Crystal  Space group  System  Method  Result  observed
Al5BaNi2  Immm, #71  (121) facet, no spin  DFT-r2SCAN  specific surface energy 1.28 J m⁻²  -
Hf3Li4S8  R-3m, #166  -  r²SCAN+rVV10  density 4.91 g/cm^3; energy above the lowest-energy combination of other phases 75 meV/atom; atomization energy per atom 5.09 eV atom⁻¹  -
Cu3Mo2O9  Pnma, #62  -  DFT-r2SCAN  total magnetic moment per atom 0.00 μB/atom  -
HfMoZn4  F-43m, #216  -  DFT-r2SCAN  B_0 153 GPa  -
Ba2O5W  Pnma, #62  (001) facet  r²SCAN+rVV10  ionization potential (IP) 3.98 eV  -
BBi16FO39S7  P1, #1  no spin  DFT-HSE06  calculated bandgap energy 3.77 eV  -
Fe5Ga3Ge2  P4/mmm, #123  -  DFT-r2SCAN  volume 13.4 Å³/atom  -
AgInMo2O8  P2/c, #13  -  DFT-HSE06  calculated bandgap energy 3.33 eV  AgInMo2O8 (phase not stated): optical gap = 2.25 eV (powder, nanostructure, hydrothermal nanosheets, UV-vis diffuse reflectance)